Calculated properties

When the (11-20) surface plane of hexagonal SrZnOTe (P6_3mc) (6.2 Å thick film) is calculated with N12 (remark: doubtful: it includes the strain energy of another functional's geometry), the surface energy σ is 0.41 J/m².
We ran DFT (PBEsol) on the (100) surface of Ba2ThS6 (P42/nmc) (10.9 Å film) and found that its surface energy σ is 0.49 J/m².